DFT results

When BeK4P2 (space group R-3m) is calculated with PBEsol+D3, the calculated energy gap is 1.17 eV.
We ran PBEsol on ZnBeS2 (space group P-4m2) and found that its calculated energy gap is 2.94 eV.